Computed values

Task: estimate the B3LYP-D4/C-PCM with no outer waters result for [Sn(OH)5(H2O)]⁻ in aqueous solution (octahedral, singlet).
Answer: length of the shortest Sn–OH bond 2.050 angstrom, maximum Sn–OH bond distance 2.063 angstrom and tin–water bond length 2.409 angstrom

Q: What does rev-vdW-DF2 give for CH3CCH(a) → CH3CC(a) + H(a) on the Mo(110) facet (remark: not checked against measurements)?
A: The ΔrE for separately adsorbed species is -0.04 eV.

Task: estimate the r2SCAN+rVV10 result for the reaction O-H* + SiH2I2 → O-SiH2I* + HI on SiOCH model surface of methylated a-SiO2 (2.8 Si-CH3/nm², 1.4 OH/nm²) (1.45 nm² cell) (remark: one patch of a glass that a learned potential made; the slab may have a lower form).
Answer: H–I separation at the saddle point for the bond that forms 2.36 angstrom, Si–O separation at the saddle point for the bond that forms 1.87 angstrom, O–H separation at the saddle point for the bond that breaks 0.99 angstrom, Si–I separation at the saddle point for the bond that breaks 2.75 angstrom, lower bound on the imaginary frequency of the transition state 22 1/cm and ZPE correction to the transition-state energy, relative to the separated reactants 0.04 eV

Task: estimate the r2SCAN-D4//ωB97X-D3(BJ) result for gaseous HCN (name: hydrogen cyanide) (remark: this method's mean absolute error is over its lab check's limit).
Answer: vertical ionization potential 13.66 eV

Task: estimate the PBEsol + Boltzmann transport with a constant mean free path result for YIrSi (No. 62) (r2SCAN structure, axes b < a < c) (remark: the same calculation in r2SCAN missed its lab check; the mean Hall coefficient's sign depends on the scattering that is assumed).
Answer: Hall carrier density at 295 K from the absolute value of the average Hall coefficient 10.1 ×10²² cm⁻³ and Hall mobility μH at 295 K per nanometer of mean free path 0.236 cm2/V·s

Task: estimate the RPBE//r2SCAN+rVV10 result for the reaction Si2H6(g) + H* → SiH3* + SiH4(g) (exchange with a surface group; the two bonds swap partners) at a surface Ge atom on H-passivated Ge(001)-(2×1) (2.56 nm² cell) (remark: not checked against measurements).
Answer: activation barrier relative to the adsorbed state 2.08 eV, apparent activation energy (TS relative to the separated reactants) 2.45 eV, ΔE‡_rev (adsorbed products) 2.48 eV and overall barrier height, largest energy difference between any state and a later, higher one, counting desorption 2.45 eV

Task: estimate the r2SCAN+rVV10 result for polar orthorhombic ZrO2 (space group Pca2_1) with 12.5% of the cations replaced by Gd and 6.25% of the anions replaced by F (stress-free, one quasi-random Zr28Gd4O60F4 cell, single domain, axis 1 the long one and 3 along the polarization as counted from fluorite) (remark: not checked against measurements).
Answer: second-order elastic constant C44 79 GPa, second-order elastic constant C55 79 GPa and second-order elastic constant C66 109 GPa

Q: What does PBE0-D3(BJ) give for the gas-phase reaction PbF → Pb + F (remark: spin-orbit coupling is treated only roughly)?
A: The bond dissociation enthalpy (BDE) at 298 K is 381.9 kJ mol⁻¹ and the entropy of reaction, ΔS_rxn (T = 298 K, P = 1 bar) is 84 J/(mol K).

Q: What does HSE06 on r2SCAN geometries give for an In atom (bonded to 5 O at 2.08 to 2.41 Å) in low-density non-crystalline InGaZnO4 (mass density 4.75 g/cm³) (defect-free, quenched sample 8) (remark: such values missed their lab check, which had only other elements; a learned potential made the glass)?
A: The C_Q(¹¹⁵In) is -168 MHz.

Task: estimate the r2SCAN+rVV10//rev-vdW-DF2 result for H2O adsorbed on Rh(111) already carrying 9.9 CO adsorbates per square nanometre (1.01 nm² cell) (remark: the same calculation in rev-vdW-DF2 missed its lab check on clean surfaces; the slab's lower magnetic state isn't used).
Answer: Ead (negative = bound) -1.02 eV and change in adsorption energy relative to the clean surface (positive = weaker binding) -0.38 eV

Q: What does harmonic transition-state theory on optB88-vdW//rev-vdW-DF2 give for the reaction C2H6* → 2 CH3* on Mo/N-terminated β-Mo2N(001) (remark: the same calculation in rev-vdW-DF2 missed its lab check on barriers)?
A: The log10(k1/s⁻¹), forward step, T = 200 °C is -11.7, the log10(k1/s⁻¹), forward step, T = 300 °C is -7.6, the log10(k1/s⁻¹), forward step, T = 400 °C is -4.6, the log10 of the reverse rate constant in s⁻¹ at 300 °C, per site at unit coverages is -7.5 and the log10 of the reactive sticking coefficient at 300 °C is -19.1.

Task: estimate the r2SCAN+rVV10 result for the reaction Zr* + 4 F* + 3 CF3COOH(g) → Zr vacancy + ZrF(CF3COO)3(g) + 3 HF(g) at a top Zr atom (originally bonded to 6 F) on β-ZrF4(100) (1.54 nm² cell) (remark: this method missed its lab check on which materials etch).
Answer: overall energy of reaction per atom etched 3.99 eV

Q: What does r2SCAN ΔSCF on r2SCAN+rVV10 geometries give for an N atom (bonded to 2 C and Hf) of intact adsorbed Hf(NEtMe)4 on pristine CoSi2(111) terminated by a complete Si–Co–Si triple layer (coverage 0.91 per nm²) (remark: not checked against measurements)?
A: The initial-state part of the N 1s shift (relative to N bonded to 2 C and Hf in gaseous Hf(NEtMe)4, after adding the adsorbate-free surface's work function) is 2.12 eV.

Q: What does transition-state theory on rev-vdW-DF2//r2SCAN+rVV10 give for the reaction HfCp(NMe2)3 → C11H22HfN3* + H* (by C-H scission; HfCp(NMe2)3 = (cyclopentadienyl)tris(dimethylamido)hafnium) at a full inhibitor layer of butanoic acid (bound by nPrCOOH → C4H7O2* + ½ H2; 6.3 per nm²) on clean (0001) facet of Ru (1.57 nm² cell, gas at 10 Pa) (remark: not checked against measurements; a surface atom is drawn up, over an unknown barrier; from a constrained structure, not a true saddle; the final products' energy is unknown; with estimated vibrations)?
A: The log10 of the net rate per site in s⁻¹ at 150 °C, ignoring competing reactions is -97.1, the log10 of the net rate per site in s⁻¹ at 250 °C, ignoring competing reactions is -79.9 and the log10 of the net rate per site in s⁻¹ at 350 °C, ignoring competing reactions is -68.1.

Q: What does r²SCAN give for an O atom (bonded to 2 In and 2 Zn; 2.94 Å from the defect) at interstitial H (charge -1; as H on metal; nearest metals Zn at 1.6 Å, Zn at 1.9 Å, In at 2.7 Å, Zn at 2.9 Å and Zn at 2.9 Å) in amorphous In-Zn mixed oxide with a molar In-to-Zn ratio of 1:3 (remark: not checked against measurements; a learned potential made the glass; usually not the lowest form at this charge; includes a lasting rearrangement of the glass; without the cell's charged background, about 0.2 eV higher per unit of positive charge; with the core hole its sign may differ)?
A: The initial-state O 1s core-level shift (CLS) from the mean O binding energy in the defect-free film is -0.25 eV and the initial-state contribution to the O 1s binding energy shift, referenced to the same atom with no defect present is -0.18 eV.

Q: What does DD-r2SCAN give for F in an interstitial position in corundum (Al2O3) (in the lowest form on its migration path) (remark: a rival form or path lies close; not checked against measurements)?
A: The relaxation volume for q = +1, EF at the VBM is 11.7 Å3 and the V_rel (q = +1, EF = CBM) is 19.7 Å3.

Q: What does r²SCAN give for Hg on Hf's site in monoclinic HfO2 (P21/c) (in its lowest form at each charge) (remark: not checked against measurements)?
A: The relaxation volume for q = -1, EF at the VBM is 8.6 Å3 and the V_rel (q = -1, EF = CBM) is 7.7 Å3.

Q: What does PBEsol on r2SCAN+rVV10 geometries give for a vacancy of O at the 180° domain wall on (11-20) in R3c LiNbO3 (the Y wall, charge +2, defect at (0.625, 0.875, 0.25) of the non-polar parent's rhombohedral cell, one defect per 82 Å² of wall) (remark: not checked against measurements)?
A: The ΔE‡ for motion of the undefected domain wall, same area of wall is 0.172 eV.

Task: estimate the rev-vdW-DF2 result for F_S in free-standing monolayer 1T-HfS2 (remark: depends on the cell's size; a lower bound, as the guest's own compounds aren't counted; not checked against measurements).
Answer: neutral-state formation energy, Hf-rich, relative to F2 gas for F -4.46 eV and neutral-state formation energy, S-rich, relative to F2 gas for F -2.10 eV

Task: estimate the r2SCAN with HSE06 band edges result for Co in an interstitial position in wurtzite BeO (No. 186) (remark: a lower state may be missing; less sure for a partly filled d or f shell; a charge may not be stable; the host's gap may be too narrow).
Answer: ε(−1/−2) − Ev 8.81 eV and Ec − ε(−1/−2) 0.75 eV

Q: What does r2SCAN with a full core hole give for an O atom (neighbours Ga at 1.89 Å (which has 4 O), Zn at 1.91 Å (4 O), In at 2.13 Å (5 O); 2.3 Å from the defect) at an O vacancy (charge +2; the missing O was bonded to 1 In, 1 Ga and 1 Zn; nearest metals In at 2.3 Å, Zn at 2.5 Å, Ga at 2.7 Å, In at 3.4 Å and In at 3.5 Å) in amorphous In-Ga-Zn oxide (In:Ga:Zn = 1:1:4) (remark: such values missed their lab check; a learned potential made the glass)?
A: The E_onset(with defect) − E_onset(without defect) for the same atom's O K-edge absorption is -0.11 eV and the O K-edge absorption centroid shift relative to the same atom without the defect is 0.08 eV.

Task: estimate the B2GP-PLYP-D3(BJ)//ωB97X-D3(BJ) result for the gas-phase dissociation HNEtMe → CH3NHCHCH3 + H (parent molecule: ethylmethylamine) (remark: not checked against measurements).
Answer: BDE at 0 K 3.74 eV

Task: estimate the LAK result for KAu4In2 (No. 140) (r2SCAN structure).
Answer: a-axis ρ₀λ figure of merit in the constant-mean-free-path approximation 29.0 ×10⁻¹⁶ Ω m², ρλ along the c axis at constant λ 10.4 ×10⁻¹⁶ Ω m² and ρ·λ (constant-MFP model, with ρ taken as 3/Tr σ) 18.2 ×10⁻¹⁶ Ω m²

Q: What does ωB97X-D3(BJ) give for gaseous Ga(O2CH)2⁺ (singlet, cation of: bis(formato)gallium)?
A: The Ga Hirshfeld charge is 0.91 e and the Hirshfeld charge on each formato ligand is 0.04 e.